First-principles data

cubic boron arsenide, under +2.25% shear between [110] and [001]
functional: GFN1-xTB (tight binding)
hole mass (harmonic mean over directions): 0.203 m_e
energy relative to the unstrained cell: 3.176 meV/atom
shear stress: 3.457 GPa

GeSi₂ [No. 8], +1.5% strain along [001], no Poisson relaxation
functional: GFN1-xTB (tight binding)
remark: doubtful: the gap is so narrow that the bands may be inverted
hole mass (harmonic mean over directions): 0.259 m_e

V₂Nb₄C₃N₃ [No. 156], +3% (11-20) biaxial strain, out-of-plane dimension fixed
functional: PET-OMat-S (machine-learned potential)
energy relative to the unstrained cell: 30.35 meV/atom
mean in-plane stress, positive in tension: 12.92 GPa

TaSi₃C₂Ge₂ [No. 156]
functional: rev-vdW-DF2
volume: 14.9 Å³ per atom